First-principles data

complex between the products Rh(CH2CHCH2)2I and CH3CHCH2 of the gas-phase Rh(CH2CHCH2)3 + HI protolysis, spin multiplicity 1 by r2SCAN-D4//ωB97X-D3(BJ) (remark: not checked against measurements) -> H − H(separated reactants) at 298 K -126.6 kJ mol⁻¹
SiH3OC(CH3)(CHC(CH3)(O)) adsorbed on Cu(111) by rev-vdW-DF2 (remark: this method missed its lab check on binding energies; a lower, chelated state may have been missed; some starts fell apart, so it may be short-lived) -> harmonic Gibbs free energy of adsorption at 10 Pa and 200 °C 0.56 eV, harmonic Gibbs free energy of adsorption at 10 Pa and 300 °C 0.83 eV, harmonic Gibbs free energy of adsorption at 10 Pa and 400 °C 1.10 eV